First-principles data

Within binary-encounter-Bethe (BEB) theory on G0W0 levels//ωB97X-D3(BJ), gaseous HfCp(OH) (name: (cyclopentadienyl)(hydroxo)hafnium) (remark: not checked against measurements; spin-contaminated) is found to have a peak total electron-impact ionization cross section of 20.3 Å² and an electron energy at the peak of the ionization cross section of 66 eV.
Within HSE06 hybrid DFT, a vacant Y site (Va(Y)) in cubic Y2O3 [#206] (on the Y site with 6 O neighbours at a mean 2.28 Å, net spin 1 μB at charge 0 and 0 μB at charge -1) (remark: one charge is never the lowest (negative U); such barriers missed their lab check, and real ones can be far lower) is found to have a classical capture barrier from the configuration-coordinate curves (electron capture at charge 0) of 0.71 eV and a Marcus capture barrier (electron capture at charge 0) of 0.68 eV.
Within r2SCAN meta-GGA, the carbon interstitial (C_i) in the vicinity of the Al2O3–4H-SiC(0001) interface (1.7 Å into the amorphous Al2O3 from interface 2, the C face, (000-1), of 4H-SiC against Al2O3, bonded to 1 Al + 2 O at charge 0, bonded to 2 Al + 1 O at charge -4) (remark: one site in one model; includes a wider rearrangement of the stack; involves a charge that breaks a bond of the interface's own; the defect moves or rebonds away from this site; not converged with the cell's size; the same calculation in HSE06 missed its lab check) is found to have an effective correlation energy U (charge -3) of -0.16 eV.
The Zn-Li pair (Zn(Ga)–Li(i)) in beta-Ga2O3 [#12] (charge +1, spin 1/2, on the Ga site with 4 O at a mean 1.84 Å, about C1 symmetry, nucleus: Ga with 4 O at 1.81 to 1.90 Å, 1.9 Å from the atom with the most spin) was studied in DD-PBE0 on HSE06 geometries (remark: the isotropic part lacks core polarization), where its isotropic ⁶⁹Ga hyperfine coupling a equals -59.1 MHz and its axial ⁶⁹Ga hyperfine coupling b (A∥ = a + 2b) equals -0.89 MHz.
Vacancy-mediated migration of Ga in intermetallic NbAl3 [#139] (on Al's site, paired with a vacancy of Al) was studied in PBEsol on r2SCAN geometries (remark: not checked against measurements; activation energies built on it missed their lab check), where its migration barrier (within the (001) plane) equals 0.95 eV, its upper bound on the migration barrier (in all three dimensions) equals 1.18 eV and its top of the highest hop in which the guest moves (above the lowest guest-vacancy pair) equals 0.82 eV.
Diffusion of interstitial vanadium in nickel silicide (Ni3Si) [#221] was studied in RPBE on r2SCAN geometries, where its magnetic moment of V (in the lowest state) equals 0.53 μB.
Within HSE06 on r2SCAN+rVV10 geometries, Mg-alloyed rock-salt SrO containing 4 Mg in place of Sr per 16 formula units (one quasi-random cell, stress-free, space group P1) (remark: not checked against measurements) is found to have a calculated band gap of 4.83 eV.
gaseous NbO (name: niobium monoxide) was studied in binary-encounter-Bethe (BEB) theory on G0W0 levels//ωB97X-D3(BJ) (remark: not checked against measurements), where its total electron-impact ionization cross section at 8 eV equals 0.214 Å², its total electron-impact ionization cross section at 10 eV equals 1.08 Å², its total electron-impact ionization cross section at 12 eV equals 1.83 Å², its total electron-impact ionization cross section at 15 eV equals 3.17 Å², its total electron-impact ionization cross section at 20 eV equals 4.83 Å² and its total electron-impact ionization cross section at 30 eV equals 6.59 Å².
Within r2SCAN+rVV10, planar-constrained hexagonal h-AlN with 8.33% of the cations replaced by Sr and 8.33% by Si (stress-free, one quasi-random Al40Sr4Si4N48 cell) (remark: not checked against measurements) is found to have a lattice constant a of 3.362 Å and a lattice constant c of 4.252 Å.
Within ωB97M-V//r2SCAN+rVV10, acetylacetone (enol) adsorbed on β-Si3N4(10-10) with 4.5 NH2 and 4.5 NH per nm² (coverage 0.76 per nm², intact) (remark: not checked against measurements; at best metastable, as a reacted form is lower in r2SCAN+rVV10) is found to have an adsorption energy (negative if bound) of -0.93 eV.
Within rev-vdW-DF2, the band of the antisymmetric C-H stretch of CH3 bonded to Si (6 modes per cell) at the reacting site before the step O-SiMe3* + ZrCl4 → O-ZrCl3* + SiMe3Cl (earlier: SiMe3(NMe2) binds at O-H and loses NMe2 as HNMe2) on α-cristobalite SiO2(101) surface with 4.9 single silanol groups per nm² (1.6 nm² cell) (remark: such values missed their lab check in r2SCAN+rVV10) is found to have a harmonic wavenumber (intensity-weighted mean) of 3010 cm-1.
Within r2SCAN meta-GGA, Pt on Ti's site at the top of the slip by 1/3[-12-10] on (10-10) in Ti [P63/mmc] (remark: this method probably overstates the magnetism) is found to have a distance from Pt to its nearest atom (on the site nearest the fault plane) of 2.517 Å and a distance from Pt to its nearest atom (far from the fault) of 2.817 Å.
Within BEEF-vdW on rescaled rev-vdW-DF2 geometries, a single zirconium atom substituted into the ruthenium lattice 4.6 Å beneath the (10-10) face (remark: the same calculation in rev-vdW-DF2 missed its lab check on pure metals) is found to have a substitution energy (Zr taken from solid Zr, Ru returned to solid Ru) of -0.48 eV.
the reaction Pt(PF3)* → Pt* + PF3* on Si-terminated PtSi(011) (axes b < a < c) precovered with 12.7 Pt per nm² (1.58 nm² cell) was studied in harmonic transition-state theory on rev-vdW-DF2 (remark: this method missed its lab check on clean surfaces' barriers; the surface itself rearranges; the layer rearranges into a lower form than its reference; an adsorbed state may be short-lived; the layer has a lower arrangement that the search missed; the barrier may be far too high, as the path may not begin at the reactant's lowest pose; counts from the reactant's rearranged layer; the top may be too high, as its layer is in a higher form than the reactant's; the layer is metastable; only an estimate, as no saddle converged), where its log10 of the forward rate constant in s⁻¹ (200 °C) equals 5.3, its log10 of the forward rate constant in s⁻¹ (300 °C) equals 6.5 and its log10 of the forward rate constant in s⁻¹ (400 °C) equals 7.3.
Within HSE06 ΔSCF on r2SCAN+rVV10 geometries, a C atom (bonded to 3 H and N; C-N 1.47 Å; one of 2 alike) of intact adsorbed Sn(NMe2)4 on F/Si(100)-(2×1) (1 ML, one F per dimer atom) (coverage 0.85 per nm²) (remark: its lab check passed, but had no case like this; at best metastable, as a reacted form is lower) is found to have a core-level C 1s binding energy (from the vacuum level of the adsorbate-free surface, calibrated to one measured line) of 291.77 eV.
Within r2SCAN with semicore states, an In atom (bonded to 6 O at 2.07 to 2.26 Å) in amorphous oxide with a metal composition of In:Ga:Zn = 3:2:1 (defect-free, quenched sample 8) (remark: such values missed their lab check, which had only other elements; a learned potential made the glass) is found to have a quadrupole coupling C_Q of ¹¹⁵In of 161 MHz.